DFT results

formula	space group	case	theory	remark	result
breaking of the Si–Cl bond in SiCl(OH)2-Cl by aqueous HF2⁻	-	3 extra explicit H2O, [etchant] = 1 M, associative pathway	B3LYP-D4/C-PCM	this method missed its lab check	G(top) − G(bottom) at 25 °C for the two points that set the ωB97M-V barrier 40.5 kJ/mol
gaseous Al(OSi(OSiH3)2(OCH(CH3)2))(CH3)2	-	-	ωB97X-D3(BJ)	-	μ 2.31 D
bare Mo(110) slab	-	O atom (in C5H13O2Si; bonded to C and Si, and to 2 Mo of the surface) of reacted Si(nPr)(OMe)3 (split into C5H13O2Si (on Mo) and CH3O (on Mo)), areal coverage of 0.65 per square nanometer	r2SCAN+rVV10	other products may be lower	interatomic distance between bonded O and C atoms 1.45 Å; interatomic distance between bonded O and Si atoms 1.79 Å; shortest adsorbate–surface O–Mo distance 2.27 Å; d_max(O–Mo) to the surface 2.42 Å; height h above the top non-H atom of the adsorbate-free slab 1.9 Å
hydroxylated hexagonal La2O3(0001) (10.0 OH/nm²)	-	C atom (in C4H12HfN2; bonded to 3 H and N; one of 4 alike) of the adsorbed product of the step O-H* + O-Hf(NMe2)3* → (O)2Hf(NMe2)2* + HNMe2 (earlier: Hf(NMe2)4 binds at O-H and loses NMe2 as HNMe2), areal coverage of 0.83 per square nanometer	r2SCAN ΔSCF on r2SCAN+rVV10 geometries	its lab check passed, but had no case like this; one of several forms of this termination; the surface is metastable, as it has a lower form; the product may have lower forms; a little less sure, as it converged slowly	C 1s BE (vs. E_vac of the adsorbate-free surface, one-point calibration to experiment) 289.33 eV
amorphous Si3N4, surface groups: 4.3 NH2/nm² + 4.3 NH/nm²	-	tetrakis(dimethylamido)hafnium adsorbed on a full inhibitor layer of acetic acid (bound by AcOH + NH2* → C2H3O2* + NH3; 4.3 per nm²), 1.16 nm² supercell	rev-vdW-DF2//r2SCAN+rVV10	not checked against measurements; one patch of a glass that a learned potential made; the slab has a lower form	non-dissociative adsorption energy (negative if bound) -0.70 eV
tetragonal P42/nmc Hf0.5Zr0.5O2 with Y substituting 6.25% of the cation sites and charge-compensating vacancies on 1.56% of the O sites	-	epitaxially strained to the (001) plane of the polar phase at -2% biaxial strain, in its own lowest-energy orientation, single Hf15Zr15Y2O63 SQS	HSE06 on r2SCAN+rVV10 geometries	the same calculation in r2SCAN+rVV10 missed its lab check	relative energy (polar Pca2_1 film = 0) 11.0 meV per formula unit
As–Hf pair (neutral atoms, isolated)	-	lowest state identified, atoms colliding head-on, vs. initial relative kinetic energy	scalar-relativistic CCSD(T)	not checked against measurements	closest-approach distance at 300 eV 0.894 Å; closest-approach distance at 1000 eV 0.665 Å
alpha-quartz SiO2	-	B_Si-Ga_Si complex, charge -1, spin 1/2, about C1 symmetry, nucleus: Si with 4 O at 1.60 to 1.63 Å, 3.17 Å from the atom with the most spin	DFT-HSE06	the isotropic part lacks core polarization	Si-29 contact hyperfine constant 2.63 MHz; ²⁹Si anisotropic HFCC A_aniso (A∥ = A_iso + 2A_aniso) -0.47 MHz
gaseous SnMe2F	-	name: fluorodimethyltin	ωB97M-V//ωB97X-D3(BJ)	-	change in cation energy upon geometry optimization from the neutral structure -1.03 eV; anion relaxation energy (E_relaxed − E_neutral geometry) -0.58 eV
amorphous 1:2:1 indium-gallium-zinc oxide	-	O atom (bonded to 1 In, 1 Ga and 1 Zn; 2.37 Å from the defect) at an O vacancy holding two H (charge 0; as two H on metals; the missing O was bonded to 3 In; nearest metals In at 2.1 Å, In at 2.1 Å, In at 2.1 Å, Ga at 3.2 Å and Zn at 3.7 Å)	LAK on r2SCAN geometries	such values missed their lab check; a learned potential made the glass	C_Q(¹⁷O) 5.13 MHz
non-crystalline TiO2 with 4.1 surface OH groups per square nanometer	-	reaction [C2H5O]* + Ru(EtCp)2 → EtCp* + [C2H5O]Ru(EtCp) (Ru(EtCp)2 = bis(ethylcyclopentadienyl)ruthenium) at a full inhibitor layer of ethanol (bound by EtOH + OH* → C2H5O* + H2O; 4.1 per nm²), less one molecule per cell,, 1.46 nm² surface unit cell, gas-phase pressure of 10 Pa	transition-state theory on optB88-vdW//r2SCAN+rVV10	not checked against measurements; from a constrained structure, not a true saddle; one patch of a glass that a learned potential made; the constraint may raise the top; the products lie above the transition state; with estimated vibrations	log10[k(250 °C)/s⁻¹] for the adsorbed precursor state reacting -11.8
CH2CH(CH2)OH/Ir(111)	-	-	RPBE//rev-vdW-DF2	the same calculation in rev-vdW-DF2 missed its lab check	energy of formation from CH4(g), H2O(g) and H2(g) 3.47 eV
amorphous In-Ga-Zn oxide (In:Ga:Zn = 2:2:1)	-	O atom (bonded to 2 In, 1 Ga and 1 Zn; 3.62 Å from the defect) at interstitial H (charge -1; as a hydroxyl; nearest metals Zn at 2.3 Å, Ga at 2.4 Å, Ga at 2.4 Å, In at 2.8 Å and In at 2.9 Å)	HSE06 on r2SCAN geometries	such values missed their lab check; a learned potential made the glass; it may ionize in a larger cell; metals trap two of the electrons, and in HSE06 such forms are almost never as stable as charge +1	C_Q(¹⁷O) 3.25 MHz
Al(CH3)2Cl* dissociation to Al(CH3)2* + Cl* on the RhAl(110) surface exposing both Al and Rh	-	-	optB88-vdW//rev-vdW-DF2	the same calculation in rev-vdW-DF2 missed its lab check; the top lies below the separated reactants or products	Ea from the adsorbed reactant 0.12 eV; apparent activation energy relative to the gas-phase reactant -1.45 eV
gaseous BCl⁺	-	doublet, cation of: boron monochloride	ωB97X-D3(BJ)	-	E_ZPE 0.072 eV; harmonic vibrational wavenumber 1163 cm⁻¹
aqueous half-reaction [RuF(OH)3(H2O)2] + H⁺ + e⁻ ⇌ [RuF(OH)2(H2O)3]	-	-	r2SCAN-D4/SMD//B3LYP-D4 with no outer waters	the same calculation in ωB97M-V/SMD missed its lab check; the method's mean absolute error on like measurements is 0.26 V	standard reduction potential E° versus the standard hydrogen electrode -0.02 V
monoclinic HfO2	P21/c	interstitial F next to interstitial H, charge -1, spin 1/2, about C1 symmetry, nucleus: F with 3 Hf at 2.10 to 2.49 Å and 2 O at 2.25 Å, part of the defect, 3.45 Å from the atom with the most spin	DFT-HSE06	this charge is never the stable one	site spin magnetisation (Voronoi-cell integration) 0.003 electrons; p-orbital spin population in the atom's PAW sphere 0.001 electrons
t-HfO2 (space group P42/nmc) co-doped with 3.12% Y and 3.12% Gd on cation sites plus 1.56% compensating V_O per O site	-	cell and ions relaxed to zero stress, single Hf30YGdO63 SQS cell	DFT (LDA)	not checked against measurements	smallest pseudocubic lattice constant 5.022 Å; median of the three pseudocubic lattice parameters 5.033 Å; longest pseudocubic axis 5.084 Å
ScRu3C	Pm-3m	r2SCAN structure	DFT-HSE06	-	ballistic-limit conductance per cross-sectional area, current crossing the (001) plane 0.526 ×10¹⁵ S/m²; ballistic-limit conductance per cross-sectional area, current crossing the (110) plane 0.474 ×10¹⁵ S/m²; ballistic-limit conductance per cross-sectional area, current crossing the (111) plane 0.478 ×10¹⁵ S/m²
Si–La pair (neutral atoms, isolated)	-	lowest state identified, atoms colliding head-on, vs. initial relative kinetic energy	scalar-relativistic MP2	not checked against measurements	closest-approach distance at 100 eV 1.113 Å; closest-approach distance at 300 eV 0.813 Å
the gas-phase dissociative ionization e⁻ + GeF2(NH2)2 → GeF2(NH2) + NH2⁺ + 2 e⁻	-	-	B2GP-PLYP-D3(BJ)//ωB97X-D3(BJ)	not checked against measurements	thermodynamic threshold energy at 0 K 14.90 eV
HfZrO4	Pc	Mn_Hf defect, chemically ordered alloy, most stable configuration at every charge state	DFT-HSE06	not checked against measurements	relaxation volume of the defect with charge -1, electron chemical potential at the VBM -1.8 Å³; relaxation volume (charge state -1, electron reservoir at the CBM) -3.5 Å³
Hf3Ni4Ge4	Immm	r2SCAN structure, axes a < b < c	r2SCAN+SOC + Boltzmann transport with a constant mean free path	not checked against measurements	[ρ(B) − ρ(0)]/ρ(0) (orbital, B ⊥ J, mean of three axes, Bλ = 100 T nm) 2.0 %; [ρ(B) − ρ(0)]/ρ(0) (orbital, B ⊥ J, mean of three axes, Bλ = 1000 T nm) 65 %; longitudinal orbital magnetoresistance Δρ/ρ at Bℓ = 100 T nm, averaged over three axes 0.55 %; longitudinal orbital magnetoresistance Δρ/ρ at Bℓ = 1000 T nm, averaged over three axes 11 %
SiO2/Si0.75Ge0.25(001) strained to Si	-	Si atom (bonded to 1 H at 1.47 Å, 2 Si at 2.33 Å and 1 Ge at 2.37 Å; 1.0 Å into the Si0.75Ge0.25 from the interface) in a stack	r2SCAN ΔSCF on HSE06 geometries	atoms' shifts narrowly missed their lab check; one small model of the interface; the alloy is an ordered stand-in; the frozen core made Si's shifts 12% too large in test molecules	Si 2p core-electron binding energy shift (ΔCEBE), with the Si0.75Ge0.25 interior average set to zero -0.01 eV
transition state in the aqueous cleavage of the Si-O bond of Si(CH3)3-OSi(OH)3 (a cluster model of a silylated oxide or low-k film) by HF with H3O⁺	-	3 further explicit waters, etchant at 1 mol/L, its parts already together, direct path with no adduct; at this point: Si-F forms, Si-O breaks and 3 H transfers	B3LYP-D4/C-PCM	-	r(Si–O_leaving) 1.930 Å; abs(ν_imag) 271 cm⁻¹; r(Si–F, forming) 2.177 Å; angle of the bond being formed to the leaving-group bond 174 °
Si (Fd-3m) with Bi on 1.85% of the Si sites (9.2×10²⁰ cm⁻³)	-	periodic array of neutral dopants, at the undoped r2SCAN lattice, no spin-orbit coupling	LAK on r2SCAN geometries	not checked against measurements	ratio of free-electron concentration to dopant concentration 1
CHNH on the Si-terminated C49-TiSi2(021) surface (a < c < b)	-	-	optB88-vdW//rev-vdW-DF2	the same calculation in rev-vdW-DF2 missed its lab check	energy of formation from CH4(g), NH3(g) and H2(g) 0.98 eV
an extra Mg atom in organosilicate glass (SiCOH) with two methyl groups to three Si	-	charge +2, mean over cells	r2SCAN+rVV10 on r2SCAN geometries	not checked against measurements; the glass is a bond-switching model; a saddle is unconfirmed	barrier for 10 Å migration out of its deepest site 2.04 eV
Bi3SbTe6	R-3m	Al_i defect, atomically ordered alloy	r2SCAN+rVV10 with HSE06 band edges	a lower state may be missing; a further charge may be stable; this method missed its lab check	highest stable defect charge state 3 e; lowest stable defect charge state 1 e
vitreous Zr2Al2O7	-	reaction Al-O + NH3 → Al-NH2 + H-O of one molecule with one Al-O bond, at a representative 1.78 Å Al–O bond, with the attacked Al coordinated by 5 O, and the leaving O by 2 Al and 1 Zr at 95° and 136° to that bond	transition-state theory on r2SCAN+rVV10	not checked against measurements; a learned potential made the glass; other bonds change too; the search is unsure in glasses with a metal; the attacked bond doesn't fully break; includes a lasting rearrangement of the glass; no tunnelling or back reaction	log10(r/s⁻¹) for the per-bond rate r at 400 °C and an equilibrium gas pressure of 1 bar -15.7; log10(r/s⁻¹) for the per-bond rate r at 900 °C and an equilibrium gas pressure of 1 bar -7.1
Ca-Ta codoped zincblende GaN with 25% and 12.5% of the cations replaced, respectively	-	cell and ions relaxed to zero stress, single Ga30Ca12Ta6N48 SQS cell	DFT-r2SCAN	not checked against measurements	energy above the wurtzite phase 43.2 meV per formula unit
CH2C(O)CHC(CH)O/Co(0001)	-	-	optB88-vdW//rev-vdW-DF2	the same calculation in rev-vdW-DF2 missed its lab check	energy of formation from CH4(g), H2O(g) and H2(g) 5.67 eV